According to harmonic transition-state theory on r²SCAN+rVV10//rev-vdW-DF2, the reaction Ru(dmpd)2* + H* → Ru(dmpd)* + Hdmpd* on Ru(10-11) (Hdmpd: 2,4-dimethyl-1,3-pentadiene, dmpd: 2,4-dimethylpentadienyl) (remark: the same calculation in rev-vdW-DF2 missed its lab check on barriers; the path may rise further; only an estimate, as no saddle converged) has a log10 of the forward rate constant in s⁻¹ (200 °C, per site at unit coverages) of -3.2, a log10 of the forward rate constant in s⁻¹ (300 °C, per site at unit coverages) of -0.5, a log10 of the forward rate constant in s⁻¹ (400 °C, per site at unit coverages) of 1.5 and a log10 of the backward rate constant in s⁻¹ (300 °C, per site at unit coverages) of -35.5. At the harmonic transition-state theory on optB88-vdW//rev-vdW-DF2 level, the surface reaction CH$_2$N_ads → HCN_ads + H_ads on single-crystal Mo(110) (remark: the same calculation in rev-vdW-DF2 missed its lab check on barriers) shows a log10 of the forward rate constant in s⁻¹ (200 °C) of 9.3, a log10 of the forward rate constant in s⁻¹ (300 °C) of 10.0, a log10 of the forward rate constant in s⁻¹ (400 °C) of 10.5 and a log10 of the backward rate constant in s⁻¹ (300 °C, per site at unit coverages) of 3.5. According to harmonic transition-state theory on optB88-vdW//rev-vdW-DF2, the Ir(CH$_2$CHCHCH$_2$)* + O* → Ir(CH$_2$CHCCH$_2$)* + OH* step on the (111) surface of Ir (remark: the same calculation in rev-vdW-DF2 missed its lab check on barriers) has a log10 of the forward rate constant in s⁻¹ (200 °C, per site at unit coverages) of -4.1, a log10 of the forward rate constant in s⁻¹ (300 °C, per site at unit coverages) of -1.2, a log10 of the forward rate constant in s⁻¹ (400 °C, per site at unit coverages) of 0.9 and a log10 of the backward rate constant in s⁻¹ (300 °C, per site at unit coverages) of 3.5. At the harmonic transition-state theory on r²SCAN+rVV10//rev-vdW-DF2 level, the reaction (EtCp)* + O* → cyclo[C(CHCH3)CHCHCHCH]* + OH* on Rh(111) (remark: the same calculation in rev-vdW-DF2 missed its lab check on barriers; the barrier may be too low, as DFT didn't follow the whole path; the slab's lower magnetic state isn't used) shows a log10 of the forward rate constant in s⁻¹ (200 °C, per site at unit coverages) of 1.8, a log10 of the forward rate constant in s⁻¹ (300 °C, per site at unit coverages) of 3.8, a log10 of the forward rate constant in s⁻¹ (400 °C, per site at unit coverages) of 5.2 and a log10 of the backward rate constant in s⁻¹ (300 °C, per site at unit coverages) of 1.2.